Computed values

orthorhombic IrZrSi (010) surface (Pnma), slab: large; BEEF-vdW, on RPBE's structures; energy of adsorption E$_{ad}$ of hydrogen at the BEEF-vdW level: -0.77 eV
orthorhombic Ti$_{3}$HfN (010) surface (Pmn2$_{1}$); BEEF-vdW, on RPBE's structures; energy of adsorption E$_{ad}$ of hydrogen at the BEEF-vdW level: -0.95 eV
monoclinic NiMgSi$_{2}$ (100) surface (P2$_{1}$/m); BEEF-vdW, on RPBE's structures; energy of adsorption E$_{ad}$ of hydrogen at the BEEF-vdW level: -0.07 eV; adsorption energy ΔE$_{ads}$ of CO calculated with the BEEF-vdW functional: -0.89 eV; BEEF-vdW adsorption energy of H relative to that of CO: 0.82 eV
Hf3ZrO (Cm), (001) surface; BEEF-vdW, on RPBE's structures; energy of adsorption E$_{ad}$ of hydrogen at the BEEF-vdW level: -1.15 eV
hexagonal Fe$_{6}$NaGe$_{6}$ (0001) surface (P6/mmm), slab: large; BEEF-vdW, on RPBE's structures; energy of adsorption E$_{ad}$ of hydrogen at the BEEF-vdW level: -0.54 eV; energy of adsorption E$_{ad}$ of nitrogen at the BEEF-vdW level: 0.01 eV; BEEF-vdW adsorption energy difference (H minus N): -0.55 eV
tetragonal Al$_{3}$Fe$_{4}$Si (101) surface (I4/mmm), slab: large; BEEF-vdW, on RPBE's structures; energy of adsorption E$_{ad}$ of hydrogen at the BEEF-vdW level: -0.42 eV; energy of adsorption E$_{ad}$ of chlorine at the BEEF-vdW level: -1.41 eV; BEEF-vdW adsorption energy difference (H minus Cl): 0.98 eV
tetragonal GaPd$_{2}$La$_{2}$ (001) surface (P4/mbm), slab: large; BEEF-vdW, on RPBE's structures; energy of adsorption E$_{ad}$ of hydrogen at the BEEF-vdW level: -0.71 eV; adsorption energy ΔE$_{ads}$ of CO calculated with the BEEF-vdW functional: -2.38 eV; BEEF-vdW adsorption energy of H relative to that of CO: 1.67 eV
orthorhombic Ti$_{2}$ZrN$_{3}$ (010) surface (Immm); BEEF-vdW, on RPBE's structures; energy of adsorption E$_{ad}$ of hydrogen at the BEEF-vdW level: 0.03 eV
cubic AlZrAu$_{2}$ (110) surface (Fm$\bar{3}$m); BEEF-vdW, on RPBE's structures; energy of adsorption E$_{ad}$ of hydrogen at the BEEF-vdW level: -0.25 eV; adsorption energy ΔE$_{ads}$ of CO calculated with the BEEF-vdW functional: -1.31 eV; BEEF-vdW adsorption energy of H relative to that of CO: 1.06 eV
eta6-Sn$_{4}$Cu$_{5}$ (100) surface; BEEF-vdW, on RPBE's structures; energy of adsorption E$_{ad}$ of hydrogen at the BEEF-vdW level: 0.09 eV
monoclinic RuRhS$_{4}$ (010) surface (P2$_{1}$/c); BEEF-vdW, on RPBE's structures; energy of adsorption E$_{ad}$ of hydrogen at the BEEF-vdW level: -0.30 eV; energy of adsorption E$_{ad}$ of sulfur at the BEEF-vdW level: 0.02 eV; BEEF-vdW adsorption energy difference (H minus S): -0.32 eV
trigonal Ga$_{3}$Ni$_{2}$ (01$\bar{1}$1) surface (P$\bar{3}$m1), slab: large; BEEF-vdW, on RPBE's structures; energy of adsorption E$_{ad}$ of hydrogen at the BEEF-vdW level: 0.07 eV; adsorption energy ΔE$_{ads}$ of CO calculated with the BEEF-vdW functional: -1.07 eV; BEEF-vdW adsorption energy of H relative to that of CO: 1.14 eV
tetragonal Pt$_{8}$Nb (110) surface (I4/mmm); BEEF-vdW, on RPBE's structures; energy of adsorption E$_{ad}$ of hydrogen at the BEEF-vdW level: -0.33 eV; energy of adsorption E$_{ad}$ of sulfur at the BEEF-vdW level: -1.76 eV; BEEF-vdW adsorption energy difference (H minus S): 1.42 eV
GaTa$_{2}$C MAX phase (10$\bar{1}$0) surface (P6$_{3}$/mmc), slab: large; BEEF-vdW, on RPBE's structures; energy of adsorption E$_{ad}$ of hydrogen at the BEEF-vdW level: -0.10 eV
TiTaC2 (R-3m), (10-14) surface; BEEF-vdW, on RPBE's structures; energy of adsorption E$_{ad}$ of hydrogen at the BEEF-vdW level: 0.15 eV; adsorption energy ΔE$_{ads}$ of OH calculated with the BEEF-vdW functional: -0.47 eV; BEEF-vdW adsorption energy of H relative to that of OH: 0.62 eV
orthorhombic Ga$_{2}$Ta (131) surface (Cmcm); BEEF-vdW, on RPBE's structures; energy of adsorption E$_{ad}$ of hydrogen at the BEEF-vdW level: -0.46 eV